Calculations on the reaction O-[C3H9Si]* + InMe3 → O-InMe2* + [C3H9Si]Me (InMe3 = trimethylindium) at a full inhibitor layer of (dimethylamino)trimethylsilane (bound by SiMe3(NMe2) + H* → SiC3H9* + C2H7N; 2.5 per nm²), less one molecule per cell, on a-HfO2 slab with 6.7 surface OH per nm² (1.19 nm² cell, gas at 10 Pa) with transition-state theory on ωB97M-V//r2SCAN+rVV10 (remark: not checked against measurements; one patch of a glass that a learned potential made; with estimated vibrations) yield a log10(r_net / s⁻¹) per site at 150 °C, competing reactions neglected of -18.0, a log10(r_net / s⁻¹) per site at 250 °C, competing reactions neglected of -14.9 and a log10(r_net / s⁻¹) per site at 350 °C, competing reactions neglected of -12.9.
With transition-state theory on rev-vdW-DF2//r2SCAN+rVV10, we obtain for the reaction MoCl5 → MoCl4* + Cl* at a full inhibitor layer of ethanol (bound by EtOH → C2H5O* + ½ H2; 5.4 per nm²) on bare Co(0001) (1.47 nm² cell, gas at 10 Pa) (remark: not checked against measurements; a product has no bond to the surface, and might desorb; from a constrained structure, not a true saddle; the adsorbed precursor is ionized, so this holds only at about one per cell; the product can fall back, so it assumes a further step that takes 1 s; the top may be a constrained point on the way into the layer; with estimated vibrations) a log10(r_net / s⁻¹) per site at 250 °C, competing reactions neglected of -2.4, a log10(r_net / s⁻¹) per site at 400 °C, competing reactions neglected of -4.7 and a log10(r_net / s⁻¹) per site at 550 °C, competing reactions neglected of -6.4.
Calculations on the reaction O-H* + Ir(MeCp)(chd) → O-Ir(chd)* + MeCpH (Ir(MeCp)(chd) = (1,3-cyclohexadiene)(methylcyclopentadienyl)iridium) at a full inhibitor layer of (dimethylamino)trimethylsilane (bound by SiMe3(NMe2) + H* → SiC3H9* + C2H7N; 2.8 per nm²) on a-SiO2 slab with 4.1 surface OH per nm² (1.45 nm² cell, gas at 10 Pa) with transition-state theory on optB88-vdW//r2SCAN+rVV10 (remark: not checked against measurements; from a constrained structure, not a true saddle; one patch of a glass that a learned potential made; the final products' energy is unknown; the slab has a lower form; with estimated vibrations) yield a log10(r_net / s⁻¹) per site at 150 °C, competing reactions neglected of -37.1, a log10(r_net / s⁻¹) per site at 250 °C, competing reactions neglected of -30.2 and a log10(r_net / s⁻¹) per site at 350 °C, competing reactions neglected of -25.5.
Calculations on the reaction MoO2Cl2 → MoO2Cl* + Cl* at a full inhibitor layer of (dimethylamino)trimethylsilane (bound by SiMe3(NMe2) → SiC3H9* + C2H6N*; 1.1 per nm²) on Mo(110), with half a layer of O in threefold hollows (2×1) (1.82 nm² cell, gas at 10 Pa) with transition-state theory on rev-vdW-DF2//r2SCAN+rVV10 (remark: not checked against measurements; from a constrained structure, not a true saddle; the inhibitors move aside, over an unknown barrier; the product can fall back, so it assumes a further step that takes 1 s; with estimated vibrations) yield a log10(r_net / s⁻¹) per site at 250 °C, competing reactions neglected of 0.2, a log10(r_net / s⁻¹) per site at 400 °C, competing reactions neglected of -0.1 and a log10(r_net / s⁻¹) per site at 550 °C, competing reactions neglected of -1.6.
Calculations on the reaction CH3S* + H2O → MeSH + OH* at a full inhibitor layer of methanethiol (bound by MeSH → CH3S* + ½ H2; 8.1 per nm²) on bare W(110) surface (1.48 nm² cell, gas at 10 Pa) with transition-state theory on rev-vdW-DF2//r2SCAN+rVV10 (remark: r2SCAN+rVV10 missed its lab check on layers' densities and losses; a higher saddle may lie on the way; other bonds change too; the loss may only thin the layer) yield a log10(r_net / s⁻¹) per site at 150 °C, competing reactions neglected of -14.0, a log10(r_net / s⁻¹) per site at 250 °C, competing reactions neglected of -11.2, a log10(r_net / s⁻¹) per site at 350 °C, competing reactions neglected of -9.3 and a log10(r_net / s⁻¹) per site at 450 °C, competing reactions neglected of -8.0.
Calculations on the reaction Hf(OtBu)4 → Hf(OtBu)3* + OtBu* (Hf(OtBu)4 = tetrakis(tert-butoxo)hafnium) on amorphous Al2O3 with a surface F density of 7.2 nm⁻² (2.22 nm² cell, gas at 10 Pa) with transition-state theory on r2SCAN+rVV10 (remark: this method missed its lab check on sticking probabilities; a higher saddle may lie on the way; an unconfirmed saddle; includes a rearrangement of the surface; one patch of a glass that a learned potential made; the slab has a lower form; with estimated vibrations) yield a log10(r_net / s⁻¹) per site at 150 °C, competing reactions neglected of 4.1, a log10(r_net / s⁻¹) per site at 250 °C, competing reactions neglected of 4.0, a log10(r_net / s⁻¹) per site at 350 °C, competing reactions neglected of 4.0 and a log10(r_net / s⁻¹) per site at 450 °C, competing reactions neglected of 4.0.
With transition-state theory on ωB97M-V//r2SCAN+rVV10, we obtain for the reaction Ru(tmm)(CO)3 → RuC7H6O3* (in which the surface's O-H bond parts; Ru(tmm)(CO)3 = tricarbonyl(trimethylenemethane)ruthenium) on OH-terminated hexagonal La2O3(0001) at a coverage of 10.0 OH nm⁻² (1.20 nm² cell, gas at 10 Pa) (remark: r2SCAN+rVV10 missed its lab check on sticking probabilities; includes a rearrangement of the surface; the product can fall back, so it assumes a further step that takes 1 s; the slab has a lower form; the surface has many forms, and lower ones may exist) a log10(r_net / s⁻¹) per site at 150 °C, competing reactions neglected of -3.9, a log10(r_net / s⁻¹) per site at 250 °C, competing reactions neglected of -6.0, a log10(r_net / s⁻¹) per site at 350 °C, competing reactions neglected of -7.5 and a log10(r_net / s⁻¹) per site at 450 °C, competing reactions neglected of -8.5.
With transition-state theory on HSE06-D3(BJ)//r2SCAN+rVV10, we obtain for the reaction O-[C3H9Si]* + Hf(NMe2)4 → O-Hf(NMe2)3* + [C3H9Si]NMe2 (Hf(NMe2)4 = tetrakis(dimethylamido)hafnium) at a full inhibitor layer of (dimethylamino)trimethylsilane (bound by SiMe3(NMe2) + H* → SiC3H9* + C2H7N; 2.8 per nm²), less one molecule per cell, on wurtzite CoO(0001) with 5.7 bridging OH per nm² (a model of cobalt's native oxide) (1.40 nm² cell, gas at 10 Pa) (remark: not checked against measurements; with estimated vibrations) a log10(r_net / s⁻¹) per site at 150 °C, competing reactions neglected of -11.5, a log10(r_net / s⁻¹) per site at 250 °C, competing reactions neglected of -10.7 and a log10(r_net / s⁻¹) per site at 350 °C, competing reactions neglected of -10.1.
Calculations on the reaction Ru(PhEt)(Et-chd) → Ru(PhEt)* + Et-chd (Ru(PhEt)(Et-chd) = (1-ethyl-1,4-cyclohexadiene)(ethylbenzene)ruthenium) on Cl-capped silicon (100)-(2×1) surface, one Cl on each atom of the dimers (1.18 nm² cell, gas at 10 Pa) with transition-state theory on r2SCAN+rVV10 (remark: this method missed its lab check on sticking probabilities; a lower path may exist; a spin crossing wasn't calculated; an electron probably moves on adsorption; crowded by its periodic images) yield a log10(r_net / s⁻¹) per site at 150 °C, competing reactions neglected of -15.2, a log10(r_net / s⁻¹) per site at 250 °C, competing reactions neglected of -12.3, a log10(r_net / s⁻¹) per site at 350 °C, competing reactions neglected of -10.4 and a log10(r_net / s⁻¹) per site at 450 °C, competing reactions neglected of -8.9.
With transition-state theory on optB88-vdW//r2SCAN+rVV10, we obtain for the reaction Ru(EtCp)2 → C14H17Ru* + H* (by C-H scission, on the surface's metal atoms; Ru(EtCp)2 = bis(ethylcyclopentadienyl)ruthenium) at a full inhibitor layer of (dimethylamino)trimethylsilane (bound by SiMe3(NMe2) + H* → SiC3H9* + C2H7N; 2.5 per nm²), less one molecule per cell, on disordered RuO2 layer on Ru(0001), with 3.8 OH per nm² (a model of ruthenium's native oxide) (1.57 nm² cell, gas at 10 Pa) (remark: not checked against measurements; from a constrained structure, not a true saddle; its electronic state is in doubt; one patch of a glass that a learned potential made; other bonds change too; the product can fall back, so it assumes a further step that takes 1 s; with estimated vibrations) a log10(r_net / s⁻¹) per site at 150 °C, competing reactions neglected of -10.6, a log10(r_net / s⁻¹) per site at 250 °C, competing reactions neglected of -11.4 and a log10(r_net / s⁻¹) per site at 350 °C, competing reactions neglected of -11.9.
With transition-state theory on r2SCAN+rVV10, we obtain for the reaction Ru(acac)2(CO)2 → Ru(acac)(CO)2* + acac* (Ru(acac)2(CO)2 = bis(acetylacetonato)dicarbonylruthenium) on bare Cu(111) (1.48 nm² cell, gas at 10 Pa) (remark: this method missed its lab check on sticking probabilities; a higher saddle may lie on the way; the adsorbed molecule has a nearly broken bond; the product can fall back, so it assumes a further step that takes 1 s) a log10(r_net / s⁻¹) per site at 150 °C, competing reactions neglected of 3.2, a log10(r_net / s⁻¹) per site at 250 °C, competing reactions neglected of 2.7, a log10(r_net / s⁻¹) per site at 350 °C, competing reactions neglected of 2.3 and a log10(r_net / s⁻¹) per site at 450 °C, competing reactions neglected of 0.8.
Calculations on the reaction MoCl5 → MoCl4* + Cl* at a full inhibitor layer of ethanol (bound by EtOH + OH* → C2H5O* + H2O; 3.4 per nm²), less one molecule per cell, on model native oxide of W: a-WO3, 4.1 OH nm⁻² (1.46 nm² cell, gas at 10 Pa) with transition-state theory on r2SCAN+rVV10 (remark: not checked against measurements; a lower path may exist; one patch of a glass that a learned potential made; the product can fall back, so it assumes a further step that takes 1 s; the top may be a constrained point on the way into the layer; with estimated vibrations) yield a log10(r_net / s⁻¹) per site at 250 °C, competing reactions neglected of -3.5, a log10(r_net / s⁻¹) per site at 400 °C, competing reactions neglected of -5.7 and a log10(r_net / s⁻¹) per site at 550 °C, competing reactions neglected of -7.1.
Calculations on the reaction PC4H10O3* → C4H8 + PH2O3* at a full inhibitor layer of butylphosphonic acid (bound by BuPO3H2 → PC4H10O3* + ½ H2; 5.6 per nm²) on clean (100)-oriented TiN surface (1.78 nm² cell) with transition-state theory on r2SCAN+rVV10 (remark: this method missed its lab check on layers' densities and losses; faster ways of decomposing weren't searched; other bonds change too; the products may lie far above their lowest places; the saddle may be that of another motion; with estimated vibrations) yield a log10(r_net / s⁻¹) per site at 150 °C, competing reactions neglected of -40.6, a log10(r_net / s⁻¹) per site at 250 °C, competing reactions neglected of -30.3, a log10(r_net / s⁻¹) per site at 350 °C, competing reactions neglected of -23.3 and a log10(r_net / s⁻¹) per site at 450 °C, competing reactions neglected of -18.2.
With transition-state theory on r2SCAN+rVV10, we obtain for the reaction Ir(acac)3 → C15H20IrO6* + H* (by C-H scission; Ir(acac)3 = tris(acetylacetonato)iridium) at a full inhibitor layer of (dimethylamino)trimethylsilane (bound by SiMe3(NMe2) → SiC5H14N* + ½ H2; 1.9 per nm²), less one molecule per cell, on bare Ru(0001) (1.57 nm² cell, gas at 10 Pa) (remark: not checked against measurements; assumes that the H is carried off; with estimated vibrations) a log10(r_net / s⁻¹) per site at 150 °C, competing reactions neglected of 4.1, a log10(r_net / s⁻¹) per site at 250 °C, competing reactions neglected of 4.0 and a log10(r_net / s⁻¹) per site at 350 °C, competing reactions neglected of 4.0.
Calculations on the reaction Ru(EtCp)* + H2 → RuH* + EtCpH on amorphous MoO3 with 4.1 OH per nm² (a model of molybdenum's native oxide), carrying the product of O-H* + Ru(EtCp)(NC4H4) → O-Ru(EtCp)* + pyrrole (1.46 nm² cell, gas at 10 Pa) with transition-state theory on HSE06-D3(BJ)//r2SCAN+rVV10 (remark: not checked against measurements; from a constrained structure, not a true saddle; its electronic state is in doubt; one patch of a glass that a learned potential made; the precursor's own reaction is doubtful; with estimated vibrations) yield a log10(r_net / s⁻¹) per site at 150 °C, competing reactions neglected of -23.0, a log10(r_net / s⁻¹) per site at 250 °C, competing reactions neglected of -17.0, a log10(r_net / s⁻¹) per site at 350 °C, competing reactions neglected of -13.0 and a log10(r_net / s⁻¹) per site at 450 °C, competing reactions neglected of -10.1.
With transition-state theory on optB88-vdW//r2SCAN+rVV10, we obtain for the reaction N-H* + Hf(NMe2)4 → N-Hf(NMe2)3* + HNMe2 (Hf(NMe2)4 = tetrakis(dimethylamido)hafnium) at a full inhibitor layer of 1,2-ethanedithiol (bound by ethanedithiol + NH2* → C2H5S2* + NH3; 3.4 per nm²) on non-crystalline Si3N4 with 4.3 surface NH2 and 4.3 surface NH per square nanometer (1.16 nm² cell, gas at 10 Pa) (remark: not checked against measurements; an unconfirmed saddle; its edge-sharing tetrahedra may be unusually reactive; one patch of a glass that a learned potential made; the reference layer relaxed to a lower form; the separated products may be too high; the slab has a lower form; with estimated vibrations) a log10(r_net / s⁻¹) per site at 150 °C, competing reactions neglected of -19.6, a log10(r_net / s⁻¹) per site at 250 °C, competing reactions neglected of -17.1 and a log10(r_net / s⁻¹) per site at 350 °C, competing reactions neglected of -15.4.
With transition-state theory on ωB97M-V//r2SCAN+rVV10, we obtain for the reaction Ge-H* + Hf(NMe2)4 → Ge-Hf(NMe2)3* + HNMe2 (Hf(NMe2)4 = tetrakis(dimethylamido)hafnium) on OH/H-terminated Si0.5Ge0.5(100) (Si-OH and Ge-H on every dimer, alternating from side to side along the row) (1.22 nm² cell, gas at 10 Pa) (remark: r2SCAN+rVV10 missed its lab check on sticking probabilities; one random arrangement of the alloy; with estimated vibrations) a log10(r_net / s⁻¹) per site at 150 °C, competing reactions neglected of -4.0, a log10(r_net / s⁻¹) per site at 250 °C, competing reactions neglected of -4.5, a log10(r_net / s⁻¹) per site at 350 °C, competing reactions neglected of -4.8 and a log10(r_net / s⁻¹) per site at 450 °C, competing reactions neglected of -5.0.
Calculations on the reaction O-H* + Ru(cymene)(chd) → O-Ru(cymene)(chd·H)* (Ru(cymene)(chd) = (1,3-cyclohexadiene)(p-cymene)ruthenium) on hydroxylated monoclinic ZrO2(-111), with 4.5 bridging OH per nm² (1.33 nm² cell, gas at 10 Pa) with transition-state theory on ωB97M-V//r2SCAN+rVV10 (remark: r2SCAN+rVV10 missed its lab check on sticking probabilities; a lower path may exist; the product can fall back, so it assumes a further step that takes 1 s; the saddle may be that of another motion; with estimated vibrations) yield a log10(r_net / s⁻¹) per site at 150 °C, competing reactions neglected of -13.5, a log10(r_net / s⁻¹) per site at 250 °C, competing reactions neglected of -13.5, a log10(r_net / s⁻¹) per site at 350 °C, competing reactions neglected of -13.8 and a log10(r_net / s⁻¹) per site at 450 °C, competing reactions neglected of -14.0.
Calculations on the reaction O-H* + Ru(EtCp)2 → O-Ru(EtCp)* + EtCpH (Ru(EtCp)2 = bis(ethylcyclopentadienyl)ruthenium) on Cu2O(100) with 5.6 bridging OH per nm² (a model of copper's native oxide) (1.43 nm² cell, gas at 10 Pa) with transition-state theory on r2SCAN+rVV10 (remark: this method missed its lab check on sticking probabilities) yield a log10(r_net / s⁻¹) per site at 150 °C, competing reactions neglected of -12.7, a log10(r_net / s⁻¹) per site at 250 °C, competing reactions neglected of -10.3, a log10(r_net / s⁻¹) per site at 350 °C, competing reactions neglected of -8.8 and a log10(r_net / s⁻¹) per site at 450 °C, competing reactions neglected of -7.7.
With transition-state theory on optB88-vdW//r2SCAN+rVV10, we obtain for the reaction MoO2Cl2 → MoO2Cl2* (between the inhibitors) at a full inhibitor layer of butanethiol (bound by BuSH → C4H9S* + ½ H2; 6.5 per nm²), less one molecule per cell, on bare NiAl(110) (0.92 nm² cell, gas at 10 Pa) (remark: not checked against measurements; from a constrained structure, not a true saddle; the adsorbed precursor is ionized, so this holds only at about one per cell; the reference layer relaxed to a lower form; the top may be a constrained point on the way into the layer; with estimated vibrations) a log10(r_net / s⁻¹) per site at 250 °C, competing reactions neglected of -0.7, a log10(r_net / s⁻¹) per site at 400 °C, competing reactions neglected of -0.7 and a log10(r_net / s⁻¹) per site at 550 °C, competing reactions neglected of -1.9.